Q: What does DFT (PBEsol) give for Na2RuBr6 (R-3)?
A: The calculated bandgap energy is 0.0 eV.

Q: What does DFT (LDA) give for ZnTl2Se4 (I-4) (remark: doubtful: the gap is so narrow that the bands may be crossed or inverted)?
A: The calculated bandgap energy is 0.1 eV.

Q: What does M05 give for Li2YO6I (R-3) (pressurized to 8 GPa)?
A: The calculated bandgap energy is 6.4 eV.

Q: What does hybrid DFT (HSE06) give for Ba3Bi2Se6 (R-3m)?
A: The calculated bandgap energy is 1.0 eV.

Q: What does hybrid DFT (HSE06) give for ReNCl4 (I4) (pressurized to 4 GPa)?
A: The calculated bandgap energy is 1.6 eV.

Task: estimate the hybrid DFT (HSE06) result for LaZnAsO (R-3m).
Answer: calculated bandgap energy 1.7 eV
In the lab, LaZnAsO (phase not stated) shows a band gap of 1.5 eV (approximate).

Q: What does hybrid DFT (HSE06) give for MgCdZnO3 (P3m1) (pressurized to 10 GPa)?
A: The calculated bandgap energy is 1.9 eV.

Q: What does WC give for ordered MoSb0.5P0.5 (Pmn2_1)?
A: The calculated bandgap energy is 0.0 eV.

Task: estimate the LDA (VWN) result for BC8 Si.
Answer: calculated bandgap energy 0.0 eV
When Si (Ia-3) is measured, the band gap is 0.03 eV (BC8, direct).

Task: estimate the PBEsol+D3(BJ)+U result for ordered ZnS0.5Te0.5 (I-42d).
Answer: calculated bandgap energy 1.6 eV
Experimentally, ZnS0.5Te0.5 (alloy) has a band gap of 2.36 eV.

Task: estimate the M06-2X result for GeSi7 (Pmm2) (+3% uniaxial strain along [001], other dimensions held).
Answer: calculated bandgap energy 3.0 eV

Q: What does hybrid DFT (HSE06) give for GaAlBiSb (Cc)?
A: The calculated bandgap energy is 0.4 eV.

Task: estimate the hybrid DFT (HSE06) result for NbRu (Cmmm).
Answer: calculated bandgap energy 0.0 eV

Q: What does optB88-vdW give for Hf2Pb (Cmcm)?
A: The calculated bandgap energy is 0.0 eV.

Q: What does HSE12s give for YAgS2 (P-421m)?
A: The calculated bandgap energy is 2.3 eV.

Task: estimate the WC result for NbRuCo2 (P4/mmm).
Answer: calculated bandgap energy 0.0 eV

Task: estimate the hybrid DFT (HSE06) result for GaB4N4P (R3m).
Answer: calculated bandgap energy 0.5 eV

Task: estimate the AM05 result for rhombohedral perovskite KNbO3.
Answer: calculated bandgap energy 2.3 eV

Task: estimate the DFT (PBEsol) result for Sc2Rh4ZnGa (P4/mmm).
Answer: calculated bandgap energy 0.0 eV

Q: What does DFT (r2SCAN) give for BaCaSnBi (Pmmm)?
A: The calculated bandgap energy is 0.0 eV.

Task: estimate the CAM-B3LYP result for RbMgP (P4/nmm).
Answer: calculated bandgap energy 4.9 eV

Task: estimate the evGW0@PBEsol result for SrBeSbH (P3m1).
Answer: calculated bandgap energy 2.2 eV

Task: estimate the DFT (LDA) result for B2NP (R3m).
Answer: calculated bandgap energy 0.2 eV

Task: estimate the DFT (LDA) result for D022 VNi3 (I4/mmm) ((001) biaxial strain, ε = -0.75%).
Answer: calculated bandgap energy 0.0 eV